{"compound": "T′-La2PdO4", "space_group": "I4/mmm", "system": "r2SCAN structure", "method": "LAK", "remark": "it has a gap, or nearly one, in some functional, so may be no metal", "G/A (ballistic) across (001) [×10¹⁵ S/m²]": 0.00605, "G/A (ballistic) across (100) [×10¹⁵ S/m²]": 0.149, "G/A (ballistic) across (110) [×10¹⁵ S/m²]": 0.164, "G/A (ballistic) across (101) [×10¹⁵ S/m²]": 0.142, "G/A (ballistic) across (111) [×10¹⁵ S/m²]": 0.160}
{"compound": "ditantalum silicide", "space_group": "I4/mcm, no. 140", "method": "RPBE", "remark": "not checked against measurements", "G/A (ballistic) across (001) [×10¹⁵ S/m²]": 0.487, "G/A (ballistic) across (100) [×10¹⁵ S/m²]": 0.404, "G/A (ballistic) across (110) [×10¹⁵ S/m²]": 0.407, "G/A (ballistic) across (101) [×10¹⁵ S/m²]": 0.456, "G/A (ballistic) across (111) [×10¹⁵ S/m²]": 0.457, "average Sharvin conductance per unit area over all plane orientations [×10¹⁵ S/m²]": 0.442}
{"compound": "Ca-Ga-Sn compound CaGaSn", "space_group": "P6₃/mmc, no. 194", "system": "r²SCAN geometry", "method": "r2SCAN + SOC", "G/A (ballistic) across (0001) [×10¹⁵ S/m²]": 0.0799, "G/A (ballistic) across (101̄0) [×10¹⁵ S/m²]": 0.0704, "G/A (ballistic) across (112̄0) [×10¹⁵ S/m²]": 0.0681, "G/A (ballistic) across (101̄1) [×10¹⁵ S/m²]": 0.0716}
{"compound": "Nb₅Ge₃ (niobium germanide)", "space_group": "I4/mcm, no. 140", "system": "r²SCAN geometry", "method": "PBEsol", "G/A (ballistic) across (001) [×10¹⁵ S/m²]": 0.301, "G/A (ballistic) across (100) [×10¹⁵ S/m²]": 0.351, "G/A (ballistic) across (110) [×10¹⁵ S/m²]": 0.365, "G/A (ballistic) across (101) [×10¹⁵ S/m²]": 0.327, "G/A (ballistic) across (111) [×10¹⁵ S/m²]": 0.339}
{"compound": "IrPdB", "space_group": "Fdd2", "system": "r2SCAN structure, axes c < a < b", "method": "HSE06", "G/A (ballistic) across (001) [×10¹⁵ S/m²]": 0.466, "G/A (ballistic) across (100) [×10¹⁵ S/m²]": 0.458, "G/A (ballistic) across (010) [×10¹⁵ S/m²]": 0.277, "G/A (ballistic) across (110) [×10¹⁵ S/m²]": 0.405, "G/A (ballistic) across (101) [×10¹⁵ S/m²]": 0.465, "G/A (ballistic) across (011) [×10¹⁵ S/m²]": 0.426}
{"compound": "Heusler MgNi₂In", "method": "r2SCAN", "remark": "not checked against measurements", "G/A (ballistic) across (001) [×10¹⁵ S/m²]": 0.962, "G/A (ballistic) across (110) [×10¹⁵ S/m²]": 0.987, "G/A (ballistic) across (111) [×10¹⁵ S/m²]": 1.03, "average Sharvin conductance per unit area over all plane orientations [×10¹⁵ S/m²]": 0.991}
{"compound": "CaPtGe₂ (calcium platinum germanide)", "space_group": "Immm, no. 71", "system": "r2SCAN-optimized geometry with lattice parameters a < b < c", "method": "r2SCAN + SOC", "G/A (ballistic) across (001) [×10¹⁵ S/m²]": 0.277, "G/A (ballistic) across (100) [×10¹⁵ S/m²]": 0.430, "G/A (ballistic) across (010) [×10¹⁵ S/m²]": 0.211, "G/A (ballistic) across (110) [×10¹⁵ S/m²]": 0.392, "G/A (ballistic) across (101) [×10¹⁵ S/m²]": 0.424, "G/A (ballistic) across (011) [×10¹⁵ S/m²]": 0.238}
{"compound": "BaPtGe3", "space_group": "I4mm", "system": "r2SCAN structure", "method": "PBEsol", "G/A (ballistic) across (001) [×10¹⁵ S/m²]": 0.342, "G/A (ballistic) across (100) [×10¹⁵ S/m²]": 0.437, "G/A (ballistic) across (110) [×10¹⁵ S/m²]": 0.433, "G/A (ballistic) across (101) [×10¹⁵ S/m²]": 0.431, "G/A (ballistic) across (111) [×10¹⁵ S/m²]": 0.430}
{"compound": "LaCu₂Ge₂ (lanthanum copper germanide)", "space_group": "I4/mmm, no. 139", "system": "r²SCAN geometry", "method": "HSE06", "G/A (ballistic) across (001) [×10¹⁵ S/m²]": 0.506, "G/A (ballistic) across (100) [×10¹⁵ S/m²]": 0.458, "G/A (ballistic) across (110) [×10¹⁵ S/m²]": 0.437, "G/A (ballistic) across (101) [×10¹⁵ S/m²]": 0.473, "G/A (ballistic) across (111) [×10¹⁵ S/m²]": 0.450}
{"compound": "Mg-In compound MgIn₃", "space_group": "Pm3̄m, no. 221", "system": "r²SCAN geometry", "method": "r2SCAN + SOC", "G/A (ballistic) across (001) [×10¹⁵ S/m²]": 0.757, "G/A (ballistic) across (110) [×10¹⁵ S/m²]": 0.772, "G/A (ballistic) across (111) [×10¹⁵ S/m²]": 0.755}
{"compound": "beta-calcium metal", "method": "r2SCAN", "remark": "not checked against measurements; the lattice has imaginary phonons at 295 K in one or more functionals", "G/A (ballistic) across (001) [×10¹⁵ S/m²]": 0.700, "G/A (ballistic) across (110) [×10¹⁵ S/m²]": 0.683, "G/A (ballistic) across (111) [×10¹⁵ S/m²]": 0.658, "average Sharvin conductance per unit area over all plane orientations [×10¹⁵ S/m²]": 0.684}
{"compound": "HfMoGe", "space_group": "Pnma", "system": "r2SCAN structure, axes b < a < c", "method": "LAK", "G/A (ballistic) across (001) [×10¹⁵ S/m²]": 0.333, "G/A (ballistic) across (100) [×10¹⁵ S/m²]": 0.319, "G/A (ballistic) across (010) [×10¹⁵ S/m²]": 0.275, "G/A (ballistic) across (110) [×10¹⁵ S/m²]": 0.290, "G/A (ballistic) across (101) [×10¹⁵ S/m²]": 0.318, "G/A (ballistic) across (011) [×10¹⁵ S/m²]": 0.282}